DFT results

cubic Sc4Ru7Ge6 (Im-3m), Ge–Ru antisite pair, charge: 0 by r2SCAN meta-GGA → formation energy of a close antisite pair 1.10 eV
Lu2GeO5 (P21/c), Ge and Lu on each other's sites, charge: 0 by r2SCAN meta-GGA → formation energy of a close antisite pair 2.80 eV
cubic Zr3V3C (Fd-3m), V–Zr antisite pair, charge: 0 by r2SCAN meta-GGA → formation energy of a close antisite pair 1.17 eV
cubic ordered GaAs0.75P0.25 (P-43m), As–Ga antisite pair, charge: 0 by r2SCAN meta-GGA → formation energy of a close antisite pair 2.78 eV